Computed values

HfAuGeSi (space group P4/nmm, #129) by HSE06 hybrid DFT → DOS near E_F (about ±0.2 eV) 0.326 states/eV per atom
MnIrCoSn (space group F4̄3m, #216), +2% uniaxial strain along [110] by DFT-LDA → DOS near E_F (about ±0.2 eV) 0.314 states/eV per atom, mean Fermi velocity ⟨v_F⟩ 5.300 10⁵ m/s, spin polarisation of the electronic states near the Fermi level 65.78 %, maximum spin magnetic moment on a single atom 3.475 μB
PtNi₇ (space group P6̄m2, #187), +1.5% uniaxial strain along [11-20] by BLYP → DOS near E_F (about ±0.2 eV) 1.892 states/eV per atom, spin polarisation of the electronic states near the Fermi level -80.13 %, maximum spin magnetic moment on a single atom 0.673 μB
Rh₃Cu₂ (space group R3̄m, #166) by DFT-LDA → DOS near E_F (about ±0.2 eV) 1.073 states/eV per atom
TaAu (space group P4/mmm, #123) by LDA+SOC → DOS near E_F (about ±0.2 eV) 0.716 states/eV per atom
Au₃Ni₄In₂ (space group C2/m, #12), -2% biaxial strain in the (001) plane by HSE06 hybrid DFT → DOS near E_F (about ±0.2 eV) 0.274 states/eV per atom, strain energy per atom 10.31 meV per atom, mean in-plane stress σ_∥ (positive = tensile) -5.582 GPa
LaMnTiSn2 (space group I-4m2) by AM05 (remark: doubtful) → DOS near E_F (about ±0.2 eV) 0.827 states/eV per atom, spin polarisation of the electronic states near the Fermi level -25.03 %, maximum spin magnetic moment on a single atom 3.083 μB
CuAuAgIn (space group F-43m), on the lattice of PdAuAgIn by LAK → DOS near E_F (about ±0.2 eV) 0.255 states/eV per atom, mean Fermi velocity ⟨v_F⟩ 13.91 10⁵ m/s
AgCu₂AsSe₄ (space group P4̄2m, #111) by AM05 → DOS near E_F (about ±0.2 eV) 0.637 states/eV per atom
SrMg₄Ge₃ (space group P4/mmm, #123) by LAK → DOS near E_F (about ±0.2 eV) 0.083 states/eV per atom
Er₂Pt₂In (space group P4/mbm, #127) by DFT (PBEsol) → DOS near E_F (about ±0.2 eV) 2.681 states/eV per atom, spin polarisation of the electronic states near the Fermi level -72.61 %, maximum spin magnetic moment on a single atom 2.560 μB
CoNi₃Al₄ (space group P4/mmm, #123) by r2SCAN meta-GGA → DOS near E_F (about ±0.2 eV) 0.354 states/eV per atom, spin polarisation of the electronic states near the Fermi level -6.45 %, maximum spin magnetic moment on a single atom 1.054 μB
Nb4LiAlC2 (space group P-6m2) by TPSS → DOS near E_F (about ±0.2 eV) 0.541 states/eV per atom
Hf5Cd4Al (space group P4/mmm) by PBEsol+SOC → DOS near E_F (about ±0.2 eV) 0.886 states/eV per atom
ZrOTe (space group P6₃mc, #186) by DFT-LDA → DOS near E_F (about ±0.2 eV) 0.324 states/eV per atom
Ta₂AuAg (space group Pmma, #51) by r2SCAN meta-GGA → DOS near E_F (about ±0.2 eV) 0.817 states/eV per atom
Ru₂Ge (space group P6₃/mmc, #194) by rMS-RPBEl → DOS near E_F (about ±0.2 eV) 1.163 states/eV per atom, spin polarisation of the electronic states near the Fermi level -46.69 %, maximum spin magnetic moment on a single atom 0.845 μB
Ru₂Si₃ (space group P3̄m1, #164) by MGGAC → DOS near E_F (about ±0.2 eV) 0.500 states/eV per atom
CaCo₂AsP (space group I4mm, #107) by r2SCAN meta-GGA → DOS near E_F (about ±0.2 eV) 0.462 states/eV per atom, spin polarisation of the electronic states near the Fermi level 21.59 %, maximum spin magnetic moment on a single atom 0.727 μB
Ti₂ZrSe₂Te₄ (space group P3m1, #156) by r2SCAN+rVV10 → DOS near E_F (about ±0.2 eV) 0.485 states/eV per atom
VTa8 (space group I4/mmm) by DFT-LDA → DOS near E_F (about ±0.2 eV) 1.355 states/eV per atom
PtAgF6 (space group R-3), at 4 GPa by MVS → DOS near E_F (about ±0.2 eV) 1.032 states/eV per atom
CoPd₃ (space group R3̄m, #166), at 15 GPa by r2SCAN meta-GGA → DOS near E_F (about ±0.2 eV) 0.805 states/eV per atom, mean Fermi velocity ⟨v_F⟩ 4.405 10⁵ m/s, spin polarisation of the electronic states near the Fermi level -57.23 %, maximum spin magnetic moment on a single atom 2.193 μB, m_L (most magnetic element) 0.107 μB [experiment: CoPd3 (phase not stated) at ambient pressure: ordered moment 1.92 μB (for Co, neutron diffraction)]
V₄CrFe₃ (space group P4/mmm, #123) by WC → DOS near E_F (about ±0.2 eV) 1.089 states/eV per atom, spin polarisation of the electronic states near the Fermi level 50.51 %, maximum spin magnetic moment on a single atom 0.864 μB